* Sc2NiRuGa2 (Pmma, no. 51), 1/1 superlattice: HISS calculated electronic band gap 0.00 eV
* ZrTiSe2H2Br2 (R3m, no. 160), 1/1 superlattice: DFT (LDA) calculated electronic band gap 1.10 eV
* MnCrB4 (P6/mmm), 2 + 2 superlattice: PBEsol+DMFT calculated electronic band gap 0.00 eV
* Ti2Si (P4/nmm, no. 129): v2-sregTM calculated electronic band gap 0.00 eV
* hcp lutetium: AM05 calculated electronic band gap 0.00 eV; vs measured: band gap 0 eV (a metal, no gap)
* Ir2Si (Pnma, no. 62): DFT-PBEsol calculated electronic band gap 0.00 eV
* TlKCdO2 (I4mm): SCAN+rVV10 calculated electronic band gap 1.28 eV
* Sc2Se3 (scandium(III) selenide), isolated sheet, parallel bilayer, Se-on-Se stacking: N12-SX calculated electronic band gap 2.25 eV
* Co2SiGe (C2/m, no. 12), 2/2 superlattice: DFT-HSE06 calculated electronic band gap 0.00 eV
* Rb2K2AgAuP2 (C2, no. 5), 1/1 superlattice: PBE0 calculated electronic band gap 2.36 eV
* Nb2CoIrSi2 (P-4m2, no. 115), 1/1 superlattice: DFT-HSE06 calculated electronic band gap 0.96 eV
* AgAuZnGeTe4 (I-4, no. 82), 1/1 superlattice: optB88-vdW calculated electronic band gap 0.00 eV
* K2BrCl (P4/mmm, no. 123), 1/1 superlattice: HISS calculated electronic band gap 6.51 eV
* Y2CuAgO4 (P-3m1, no. 164), 2/2 superlattice: DFT-PBEsol calculated electronic band gap 2.15 eV
* Sc3Cu2 (P-3m1): DFT-HSE06 calculated electronic band gap 0.00 eV
* YBiO4 (C2/c, no. 15): DFT-HSE06 calculated electronic band gap 2.50 eV
* A-type neodymium oxide: PBEsol+SOC (remark: doubtful: the gap is so narrow that the bands may be crossed or inverted) calculated electronic band gap 0.07 eV; vs measured: band gap 4.4 eV
* IrRhSi2 (Pmn21, no. 31), 2/2 superlattice: SCAN calculated electronic band gap 0.00 eV
* MnSeS (P3m1, no. 156), 1/1 superlattice: rev-vdW-DF2 calculated electronic band gap 0.00 eV
* TaNbAs4 (P2/m, no. 10), 1/1 superlattice: DFT-PBEsol calculated electronic band gap 0.00 eV
* Ba2TaNbO6 (P4/mmm, no. 123), 1/1 superlattice: HSE03 calculated electronic band gap 0.00 eV
* B2 ScPd: OFR2 calculated electronic band gap 0.00 eV; vs measured: band gap 0 eV (CsCl type, a metal, no gap)
* Ta6GaPt (Pm-3, no. 200): vdW-DF-cx calculated electronic band gap 0.00 eV
* BaSrNi2Zn2Si2Ge2 (C222, no. 21), 1/1 superlattice: DFT (LDA) calculated electronic band gap 0.00 eV